Simulation summary

Q: What does PBE+D3(BJ) give for monoclinic GaIn3Se3S (Pm)?
A: The mean atomic volume is 27 Å^3/atom.

Q: What does MACE-MPA-0 (machine-learned potential) give for Pd2TeSe3 (P21)?
A: The mean atomic volume is 22 Å^3/atom.

Q: What does DFT (PBEsol) give for cubic Sn3SiC4 (P-43m)?
A: The mean atomic volume is 14 Å^3/atom.

Q: What does DFT (PBEsol) give for CsKSe (F-43m)?
A: The mean atomic volume is 43 Å^3/atom.